First-principles data

## BaO9Si3Sn (P-6c2), neutral O vacancy defect (Vac_O), 12l site at (0.09, 0.41, 0.11), under O-rich conditions
r2SCAN meta-GGA results
defect formation energy: 5.35 eV

## scheelite-type scandium orthovanadate, neutral O vacancy defect (Va_O), O-rich chemical potentials
r2SCAN meta-GGA results
defect formation energy: 4.28 eV

## NbNi4P16 (C2/c), neutral Ni vacancy defect (Vac_Ni), 8f site at (0.25, 0.06, 0.13), Ni-rich conditions
r2SCAN meta-GGA results
defect formation energy: 2.95 eV

## C40 NbSi2 (P6222), neutral Nb vacancy, Nb-rich
r2SCAN meta-GGA results
defect formation energy: 4.07 eV

## Hf2Te3 (R-3), neutral Te vacancy defect (Vac_Te), Te-rich chemical potentials
r2SCAN+rVV10 results
defect formation energy: 4.09 eV

## orthorhombic beryllium silicon nitride (Pna2_1), neutral Si vacancy defect (Vac_Si), Si-rich chemical potentials
r2SCAN meta-GGA results
defect formation energy: 10.70 eV

## SrAgTeF (P4/nmm), neutral Ag vacancy, Ag-rich
r2SCAN meta-GGA results
defect formation energy: 0.63 eV

## yttrium oxide fluoride (P2_1/c), neutral O vacancy defect (Vac_O), O-rich chemical potentials
r2SCAN meta-GGA results
defect formation energy: 7.15 eV